First-principles data

| crystal | space group | system | theory | result |
|---|---|---|---|---|
| Ag-Al compound Ag3Al5 | Cm | -1% biaxial strain in the (001) plane | EAM (force field) | E(ε) − E(0) 1.522 meV per atom; average in-plane stress (tensile positive) -1.502 GPa |
| HfSSe | P63mc | -0.75% uniaxial strain along [1-100] | rSCAN | computed min. direct gap 1.810 eV |